Within transition-state theory on rev-vdW-DF2//r2SCAN+rVV10 (no better than guessing on published processes), the initial uptake of tricarbonyl(trimethylenemethane)ruthenium after the inhibitor butanal (100 Pa; a layer with a one-molecule gap in each cell wherever it stays) on pristine TiN(100) compared to amorphous Si₃N₄ bearing NH₂ (4.3 nm⁻²) and NH (4.3 nm⁻²) (precursor at 10 Pa) (remark: this method missed its lab check on sticking probabilities; first steps on ideal surfaces, not a film's selectivity; one patch of a glass that a learned potential made; the limits are for a further step that takes 1 s or no time; the slab has a lower form; this approach missed its lab check on selectivity; uptake on TiN(100) is rough) is found to have a lower end of the estimated range of log10 of the TiN(100) versus Si₃N₄ uptake-rate ratio at 150 °C of -21.9, a lower end of the estimated range of log10 of the TiN(100) versus Si₃N₄ uptake-rate ratio at 250 °C of -18.0, a lower end of the estimated range of log10 of the TiN(100) versus Si₃N₄ uptake-rate ratio at 350 °C of -15.4, an upper limit of log10 of the uptake rate on TiN(100) over that on Si₃N₄ at 150 °C of -16.7, an upper limit of log10 of the uptake rate on TiN(100) over that on Si₃N₄ at 250 °C of -12.5 and an upper limit of log10 of the uptake rate on TiN(100) over that on Si₃N₄ at 350 °C of -10.9.